- bare Rh(111), surface Rh atom (bonded to 9 Rh, and to F of the adsorbate; level with the adsorbate-free surface's top heavy atom; one of 2 alike) beside intact adsorbed TaF5, coverage 1.01 per nm²: r2SCAN+rVV10 shortest bond length Rh-Rh 2.65 Å, longest bond length Rh-Rh 2.73 Å, bond length Rh-F (to the adsorbate) 2.19 Å